Formula	System	Functional	Remark	Calculated in-gap impurity band centroid above the valence band edge [eV]	Calculated onset of the in-gap impurity band (VBM set to zero) [eV]	Calculated high-energy edge of the impurity band in the forbidden gap, measured from the top of the valence band [eV]	Electron occupancy of the impurity band in the bandgap [%]	Se contribution to the impurity band in the band gap [%]	Combined contribution of the sites adjacent to the Se dopant to the in-gap defect band [%]
hexagonal SiC (4H, P6₃mc) containing 7.6×10²⁰ Se atoms/cm³ in place of 1.56% of the Si atoms	periodic array of neutral dopants, site beside 4 C (quasi-cubic), at the undoped r2SCAN lattice, site symmetry 3m, no spin-orbit coupling	HSE06 on r²SCAN geometries	not checked against measurements; another form is close in energy, and other methods may prefer it	2.09	1.75	2.17	100	21	45